We ran r2SCAN ΔSCF on r2SCAN+rVV10 geometries on an O atom (in C9H21O3Ti; bonded to C and Ti; accepting an H bond from N; one of 3 alike) of the adsorbed product of the step N-H* + Ti(OiPr)4 → N-Ti(OiPr)3* + iPrOH on NH/TiN(111) (1 ML, bulk-continuation N sites) (coverage 1.08 per nm²) (remark: not checked against measurements; an idealized termination; the product may have lower forms) and found that its initial-state part of the O 1s shift (relative to O bonded to C and Ti in gaseous Ti(OiPr)4, after adding the adsorbate-free surface's work function) is -0.25 eV. When a surface O atom (bonded to Mo of the adsorbate; 4.3 Å above the adsorbate-free surface's top heavy atom) beside reacted MoF6 (split into F5MoO (with O from the slab, on Hf) and F (on Hf)) on hydroxylated m-HfO$_2$(001) at a bridging OH coverage of 7.6 nm⁻² (coverage 0.95 per nm²) is calculated with r2SCAN ΔSCF on r2SCAN+rVV10 geometries (remark: its lab check passed, but had no case like this; other products may be lower), the initial-state part of the O 1s shift (relative to the substrate's own line) is 1.83 eV. When an O atom (bonded to H and C, and to 2 La of the surface) of intact adsorbed HCOOH on clean hexagonal La$_2$O$_3$(0001) (coverage 0.83 per nm²) is calculated with r2SCAN ΔSCF on r2SCAN+rVV10 geometries (remark: its lab check passed, but had no case like this; the substrate's O line converged slowly; at best metastable, as a reacted form is lower; a bond of the surface opens), the initial-state part of the O 1s shift (relative to the substrate's own line) is 2.36 eV.